Formula, Space group, System, Method, Remark, Work function [eV]
SrPtAuSn2, -, "(100)-oriented slab, about 9 Å thick (on the ordered crystal's own axes)", mBEEF, -, 4.13
AuSnAs, -, "(11-20) film, about 8 Å thick (on the ordered crystal's own axes), with Hg for the outermost Au", r2SCAN, -, 4.22
orthorhombic NiGe(110), Pnma, 7.2 Å film, r2SCAN, -, 4.55
In3BiTe, P21/m, "(010) surface, 7.1 Å film", vdW-DF-cx, doubtful, 3.88
IrZn8, -, "(100)-oriented slab, about 8 Å thick ({110} on the underlying cubic axes), with Ag for the outermost Zn", HSE06, -, 4.14
Ta3WMo(001), C2/m, 11.1 Å film, BEEF-vdW, -, 4.29
KOsOCl4, -, "potassium-site rubidium in a sheet, 1 in 4", r2SCAN, -, 6.80
TiRhP(10-10), P-62m, 5.4 Å film, MS-PBEl, doubtful: the cell's symmetry or starting geometry may have kept it from a lower structure, 3.67
TaSn2S4Se2, -, "sulfur-site tellurium (next to 3 Sn) in a sheet, 1 in 12", r2SCAN, doubtful, 5.45
SrRh2Sn2(100), P4/nmm, 6.8 Å film, HSE06, -, 3.69
Y8InSe4(101), I4/m, 11.3 Å film, r2SCAN, -, 3.06
Zr3TaTe8, R-3m, "sheet, 1 layer", LDA, -, 4.94
Ti2V2Mn, I4/mmm, "(110) surface, 8.5 Å film", r2SCAN+rVV10, -, 4.79
FeRh2In, Fm-3m, "(110) surface, 8.7 Å film", vdW-DF-cx, -, 4.44
CsCl-type BeCu(110), -, 20.7 Å film, r2SCAN, -, 5.14
Sc4TiIr5(110), P4/mmm, 8.7 Å film, MS-B86bl, -, 4.08
Sc6Al2O(111), Fm-3m, 10.1 Å film, r2SCAN+rVV10, -, 3.94
Ti3CuAl2, P2/m, "(001) surface, 20.5 Å film", r2SCAN+D3(BJ)-ATM, -, 4.27
Ta7Mo, R-3m, "(11-20) surface, 4.6 Å film", HSE06, -, 4.66
FeNb2S6, C2/m, "sheet, 2 layers", PBEsol, -, 5.66
MgAuIn, F-43m, "(110) surface, 4.5 Å film", TASK, doubtful, 3.65
Sc5S2(100), C2/c, 14.5 Å film, PBEsol, -, 3.46
Y3Rh2In(110), P4/mmm, 9.5 Å film, r2SCAN+rVV10, -, 3.57
W3RuIr2(101), P4/mmm, 10.7 Å film, HSE06, -, 4.57
Ba2Mn3As2O2(100), I4/mmm, 7.8 Å film, TM, not the ground state, 3.02
NbMo2, I4/mmm, "(001) surface, 9.5 Å film", HSE06, -, 3.83
Ni3Sn-type Ni3In(10-10), -, 13.7 Å film, HSE06, doubtful, 4.28
Fe5Pt4Pd(110), P2/m, 9.2 Å film, HSE12s, -, 4.46
RuPt4Pd3(100), I4/mmm, 9.7 Å film, r2SCAN+SOC, -, 5.30
Ti3Mo3Al2(10-10), R32, 10.2 Å film, r2SCAN+SOC, -, 3.95
In3Sn(100), I4/mmm, 4.7 Å film, HISS, -, 4.21
TiGe, -, "(001)-oriented slab, about 9 Å thick, with Zr for the outermost Ti", PBEsol, -, 3.62